DFT results

Within r2SCAN+D3(BJ), the (11-20) facet of CN2Nb3 (space group #187) (7.5 Å thick layer) is found to have a density of electronic states g(E) within roughly 0.2 eV on either side of the Fermi level of 0.573 states/eV per atom.